DFT results

| Crystal | Case | Method | Remark | Result |
|---|---|---|---|---|
| β-Si3N4(0001) with 6.0 OH and 6.0 NH per nm² | H2 adsorbed on a full inhibitor layer of (dimethylamino)trimethylsilane (bound by SiMe3(NMe2) + H* → SiC3H9* + C2H7N; 2.0 per nm²), 1.50 nm² cell, gas at 10 Pa | transition-state theory on ωB97M-V//r2SCAN+rVV10 | r2SCAN+rVV10 missed its lab check on layers' densities and losses; the slab has a lower form | log10 of the equilibrium fractional coverage by the intact molecule, ignoring reactions (250 °C) -6.9 |
| amorphous MoO3 surface bearing 4.1 OH groups per square nanometer, a model of the native oxide on Mo metal | tricarbonyl(trimethylenemethane)ruthenium adsorbed on a full inhibitor layer of (dimethylamino)trimethylsilane (bound by SiMe3(NMe2) + H* → SiC3H9* + C2H7N; 2.7 per nm²), less one molecule per cell,, 1.46 nm² cell, gas at 10 Pa | transition-state theory on optB88-vdW//r2SCAN+rVV10 | not checked against measurements; a structure isn't fully relaxed; one patch of a glass that a learned potential made; with estimated vibrations | log10 of the equilibrium fractional coverage by the intact molecule, ignoring reactions (250 °C) -3.5 |
| OH-terminated amorphous SiO2 (4.1 OH nm⁻²) | H2 adsorbed on a full inhibitor layer of bis(dimethylamino)dimethylsilane (bound by SiMe2(NMe2)2 + H* → SiC4H12N* + C2H7N; 2.1 per nm²), 1.45 nm² cell, gas at 10 Pa | transition-state theory on rev-vdW-DF2//r2SCAN+rVV10 | r2SCAN+rVV10 missed its lab check on layers' densities and losses; one patch of a glass that a learned potential made; the slab has a lower form | log10 of the equilibrium fractional coverage by the intact molecule, ignoring reactions (250 °C) -8.5 |
| clean molybdenum (110) surface | bis(ethylcyclopentadienyl)ruthenium adsorbed on a full inhibitor layer of aniline (bound by aniline → C6H6N* + ½ H2; 2.6 per nm²), less one molecule per cell,, 1.54 nm² cell, gas at 10 Pa | transition-state theory on r2SCAN+rVV10 | not checked against measurements; with estimated vibrations | log10 of the equilibrium fractional coverage by the intact molecule, ignoring reactions (250 °C) -2.2 |
| clean copper (111) surface | H2O adsorbed on a full inhibitor layer of aniline (bound by aniline → C6H6N* + ½ H2; 5.4 per nm²), 1.48 nm² cell, gas at 10 Pa | transition-state theory on r2SCAN+rVV10 | this method missed its lab check on layers' densities and losses; the reference surface relaxed to a lower form | log10 of the equilibrium fractional coverage by the intact molecule, ignoring reactions (250 °C) -10.7 |
| OH-terminated amorphous Al2O3 (7.2 OH nm⁻²) | HfCl4 adsorbed on a full inhibitor layer of acetic acid (bound by AcOH + OH* → C2H3O2* + H2O; 5.4 per nm²), 1.11 nm² cell, gas at 10 Pa | transition-state theory on r2SCAN+rVV10 | not checked against measurements; one patch of a glass that a learned potential made; the reference layer relaxed to a lower form; the slab has a lower form; with estimated vibrations | log10 of the equilibrium fractional coverage by the intact molecule, ignoring reactions (250 °C) 0.0 |
| bare Ru(0001) | dichlorobis(cyclopentadienyl)hafnium adsorbed on a full inhibitor layer of acetylacetone (enol) (bound by Hacac → C5H7O2* + ½ H2; 2.5 per nm²), 1.57 nm² cell, gas at 10 Pa | transition-state theory on r2SCAN+rVV10 | not checked against measurements; with estimated vibrations | log10 of the equilibrium fractional coverage by the intact molecule, ignoring reactions (250 °C) -5.4 |
| bare W(110) | benzotriazole adsorbed, 1.13 nm² cell, gas at 10 Pa | transition-state theory on optB88-vdW//r2SCAN+rVV10 | not checked against measurements | log10 of the equilibrium fractional coverage by the intact molecule, ignoring reactions (250 °C) 0.0 |
| amorphous Si2N2O with 1.7 NH2, 3.4 OH and 3.4 NH per nm² | (cyclopentadienyl)tris(dimethylamido)hafnium adsorbed, 1.18 nm² cell, gas at 10 Pa | transition-state theory on rev-vdW-DF2//r2SCAN+rVV10 | not checked against measurements; one patch of a glass that a learned potential made; the slab has a lower form | log10 of the equilibrium fractional coverage by the intact molecule, ignoring reactions (250 °C) -7.9 |
| OH-terminated amorphous HfO2 (6.7 OH nm⁻²) | tetrakis(dimethylamido)hafnium adsorbed on a full inhibitor layer of methanesulfonic acid (bound by MeSO3H + OH* → CH3SO3* + H2O; 4.2 per nm²), 1.19 nm² cell, gas at 10 Pa | transition-state theory on optB88-vdW//r2SCAN+rVV10 | not checked against measurements; one patch of a glass that a learned potential made; with estimated vibrations | log10 of the equilibrium fractional coverage by the intact molecule, ignoring reactions (250 °C) -12.3 |
| hydroxylated ZrO2(-111) in the monoclinic phase, with 4.5 bridging OH/nm² | MoCl5 adsorbed on a full inhibitor layer of (dimethylamino)trimethylsilane (bound by SiMe3(NMe2) + H* → SiC3H9* + C2H7N; 3.0 per nm²), 1.33 nm² cell, gas at 10 Pa | transition-state theory on rev-vdW-DF2//r2SCAN+rVV10 | not checked against measurements; with estimated vibrations | log10 of the equilibrium fractional coverage by the intact molecule, ignoring reactions (400 °C) -10.7 |
| bare TiN(100) | MoCl5 adsorbed on a full inhibitor layer of butanethiol (bound by BuSH → C4H9S* + ½ H2; 5.6 per nm²), less one molecule per cell,, 1.78 nm² cell, gas at 10 Pa | transition-state theory on r2SCAN+rVV10 | not checked against measurements; the adsorbed precursor is ionized, so this holds only at about one per cell; the reference layer relaxed to a lower form; with estimated vibrations | log10 of the equilibrium fractional coverage by the intact molecule, ignoring reactions (400 °C) -5.2 |
| AlN(0001) slab in which three of every four top aluminum atoms carry NH2 and the fourth carries NH3 | butylphosphonic acid adsorbed, 1.00 nm² cell, gas at 10 Pa | transition-state theory on optB88-vdW//r2SCAN+rVV10 | not checked against measurements; the polar slab has an unscreened field | log10 of the equilibrium fractional coverage by the intact molecule, ignoring reactions (250 °C) -6.2 |
| Cu2O(100) with 5.6 bridging OH per nm² (a model of copper's native oxide) | tricarbonyl(trimethylenemethane)ruthenium adsorbed on a full inhibitor layer of butanethiol (bound by BuSH + OH* → C4H9S* + H2O; 5.6 per nm²), less one molecule per cell,, 1.43 nm² cell, gas at 10 Pa | transition-state theory on rev-vdW-DF2//r2SCAN+rVV10 | not checked against measurements; with estimated vibrations | log10 of the equilibrium fractional coverage by the intact molecule, ignoring reactions (250 °C) -9.9 |
| OH-terminated amorphous TiO2 (4.1 OH nm⁻²) | tetrakis(dimethylamido)hafnium adsorbed on a full inhibitor layer of bis(dimethylamino)dimethylsilane (bound by SiMe2(NMe2)2 + H* → SiC4H12N* + C2H7N; 2.0 per nm²), less one molecule per cell,, 1.46 nm² cell, gas at 10 Pa | transition-state theory on rev-vdW-DF2//r2SCAN+rVV10 | not checked against measurements; one patch of a glass that a learned potential made; with estimated vibrations | log10 of the equilibrium fractional coverage by the intact molecule, ignoring reactions (250 °C) -4.3 |
| OH-terminated amorphous Ta2O5 (4.7 OH nm⁻²) | bis(cyclopentadienyl)dimethylhafnium adsorbed, 1.27 nm² cell, gas at 10 Pa | transition-state theory on optB88-vdW//r2SCAN+rVV10 | not checked against measurements; one patch of a glass that a learned potential made; the slab has a lower form | log10 of the equilibrium fractional coverage by the intact molecule, ignoring reactions (250 °C) -1.6 |